Task: estimate the DD-PBE0 on HSE06 geometries result for a H_i center in ZB indium(III) phosphide (charge 0, spin 1/2, about C3v symmetry, nucleus: P with 4 In at 2.55 to 2.58 Å, 2.58 Å from the atom with the most spin, mean of 3 alike) (remark: this charge is never the stable one; the isotropic part lacks core polarization).
Answer: isotropic hfcc a(³¹P) 162 MHz and ³¹P dipolar HFC A_dip (A∥ = A_iso + 2A_dip) 18.8 MHz

Task: estimate the r2SCAN on HSE06 geometries result for the Cd_Ga–Mg_Ga center in 3C-gallium(III) phosphide (charge -1, spin 1/2, about Cs symmetry, nucleus: P with 4 Ga at 2.35 to 2.37 Å, 3.75 Å from the atom with the most spin, mean of 2 alike) (remark: the isotropic part lacks core polarization).
Answer: isotropic hfcc a(³¹P) 12.8 MHz and ³¹P dipolar HFC A_dip (A∥ = A_iso + 2A_dip) 8.61 MHz